First-principles data

| crystal | space group | system | functional | remark | result |
|---|---|---|---|---|---|
| zinc-blende InAs | F-43m | Cr on In's site, charge +1, 2 unpaired electrons | DFT-PBEsol | - | d_Cr–As (4 nearest As) 2.40 angstrom |
| amorphous In-Ga-Zn oxide (In:Ga:Zn = 1:4:1) | - | Ga atom (bonded to 5 O at 1.87 to 2.09 Å), defect-free, quenched sample 5 | HSE06 on r²SCAN geometries | such values missed their lab check; a learned potential made the glass | C_Q(⁷¹Ga) -26.2 MHz |
| amorphous In-Ga-Zn oxide (In:Ga:Zn = 1:3:2) | - | O atom (neighbours Ga at 1.78 Å (which has 4 O), Ga at 1.83 Å (4 O), Zn at 2.05 Å (4 O); 2.4 Å from the defect) at interstitial H (charge -1; as H on metal; nearest metals Zn at 1.7 Å, Zn at 1.7 Å, Ga at 2.6 Å, Ga at 3.0 Å and Zn at 3.6 Å) | LAK on r²SCAN geometries | such values missed their lab check; a learned potential made the glass; usually not the lowest form at this charge | oxygen-17 quadrupolar coupling C_Q 4.37 MHz; η (EFG) 0.86 |
| bixbyite In2O3 | Ia-3 | Mg on In's site next to N on O's site, in its lowest form at each charge | DFT-r2SCAN | the supercell may bias an open shell's anisotropy; not checked against measurements | (dE_f/dε_∥)_min over orientations, (001) biaxial strain, tension positive, q = +2, E$_F$ = E$_{VBM}$ -75 meV/%; max. slope of formation energy vs. (001) biaxial tensile strain across orientational variants of the defect, q = +2, E$_F$ = VBM 11 meV/%; dE_f/dε for uniaxial stress ∥ [110] (ε > 0 in tension, q = +2, E$_F$ = E$_{VBM}$, min. over orientations) -32 meV/%; max. dE_f/dε over orientations (uniaxial stress ∥ [110], tensile ε > 0, q = +2, E$_F$ = E$_{VBM}$) 25 meV/% |
| ZrO$_2$ (polar orthorhombic, No. 29) doped with Mg and Nb on 3.12% and 6.25% of the cation sites respectively | - | zero pressure, single Zr$_{29}$Nb$_2$MgO$_{64}$ SQS realization, lowest switching path found with all atoms free to move independently, 32 f.u. | HSE06 on r²SCAN+rVV10 geometries | - | calculated band gap E$_g$ (at the transition state) 4.80 eV |
| O_i in amorphous InGaZnO$_4$ generated with a cooling rate of 270 K/ps | - | mean across sites | HSE06 + transition-state theory with r²SCAN prefactors | a learned potential made the glass; not checked against measurements; it may sooner change its charge at some sites; a lower hop is often missed | log10 of the lowest-barrier hop rate per second, charge -2, spare oxide ion moving on, at 100 °C 2.0; log10 of the lowest-barrier hop rate per second, charge -2, spare oxide ion moving on, at 250 °C 5.1; log10 of the lowest-barrier hop rate per second, charge -2, spare oxide ion moving on, at 400 °C 6.8 |
| amorphous 3:2:1 indium-gallium-zinc oxide | - | O atom (neighbours Ga at 1.79 Å (which has 4 O), Zn at 1.99 Å (5 O), In at 2.17 Å (6 O); 3.92 Å from the defect) at an O vacancy (charge 0; the missing O was bonded to 2 In, 1 Ga and 1 Zn; nearest metals In at 1.7 Å, Ga at 1.8 Å, Zn at 2.2 Å, In at 2.4 Å and In at 3.4 Å) | HSE06 on r²SCAN geometries | such values missed their lab check; a learned potential made the glass; the sign means little, as η is near 1 | oxygen-17 quadrupolar coupling C_Q 4.29 MHz; η (EFG) 0.89 |
| Si-terminated IrSi(011) slab with one H atom substituted for Si in its uppermost atomic plane | - | b<a<c, H to one side of the vacancy, vacancy creation included | r²SCAN+rVV10 on rescaled rev-vdW-DF2 geometries | the same calculation in rev-vdW-DF2 missed its lab check on pure metals | replacement energy of Si by H, with ½ H$_2$(g) as the H source and solid Si as the Si reservoir 1.71 eV |
| gaseous Cu(acac)(C2Me2) | - | name: (acetylacetonato)(2-butyne)copper | binary-encounter-Bethe (BEB) theory on Hartree-Fock orbitals with an ωB97M-V threshold | not checked against measurements | total electron-impact ionization cross section Q$_{ion}$(50 eV) 22.1 Å²; total electron-impact ionization cross section Q$_{ion}$(70 eV) 24.5 Å²; total electron-impact ionization cross section Q$_{ion}$(100 eV) 24.8 Å²; total electron-impact ionization cross section Q$_{ion}$(200 eV) 21.2 Å²; total electron-impact ionization cross section Q$_{ion}$(500 eV) 13.3 Å²; total electron-impact ionization cross section Q$_{ion}$(1000 eV) 8.35 Å² |
| ordered AlSb$_{0.5}$As$_{0.5}$ | P$\bar{4}$m2, No. 115 | Sn dopant on an Al site (Sn$_{\mathrm{Al}}$), ordered phase of the alloy | HSE06 + a hydrogenic model with r²SCAN's band mass | spin-orbit coupling matters here, and is left out; this method missed its lab check | (+1/0) level relative to the valence band maximum 1.32 eV; (+1/0) level's depth below the conduction band minimum 0.02 eV |
| amorphous Ga-Zn oxide (Ga:Zn = 5:1) | - | Ga atom (neighbours O at 1.80, 1.82 and 1.83 Å; H at 1.58 Å; nearest metal Ga at 3.06 Å; 1.58 Å from the defect) at an O vacancy with one H 4.0 Å away (charge +1; as H on metal; the missing O was bonded to 3 Ga; the metals nearest to the vacant site are Ga at 1.7 Å, Ga at 2.1 Å, Ga at 2.4 Å, Ga at 3.0 Å and Ga at 3.4 Å) | r²SCAN ΔSCF | not checked against measurements; a learned potential made the glass; includes a lasting rearrangement of the glass; without the cell's charged background, about 0.2 eV higher per unit of positive charge | Ga 2p chemical shift in binding energy, referenced to the average of all Ga sites in the defect-free film 0.22 eV |
| non-crystalline Ga-Zn oxide of metal composition Ga:Zn = 2:1 | - | O atom (bonded to 2 Ga and 2 Zn; 2.67 Å from the defect) at interstitial H (charge -1; as H on metal; nearest metals Ga at 1.6 Å, Zn at 1.9 Å, Ga at 3.0 Å, Ga at 3.3 Å and Ga at 3.6 Å) | HSE06 on r²SCAN geometries | such values missed their lab check; a learned potential made the glass; usually not the lowest form at this charge; includes a lasting rearrangement of the glass | oxygen-17 quadrupolar coupling C_Q 4.09 MHz |